Computed values

wurtzite GaN (P6_3mc, No. 186), substitutional Sr impurity at the Ga site, charge 0, spin 1/2, about Cs symmetry, nucleus: Ga with 4 N at 1.92 to 1.98 Å, 1.98 Å from the atom with the most spin by DD-PBE0 on HSE06 geometries (remark: the isotropic part lacks core polarization) -> Fermi contact term for ⁶⁹Ga -68.5 MHz, dipolar hyperfine coupling T(⁶⁹Ga) (A∥ = A_iso + 2T) -2.30 MHz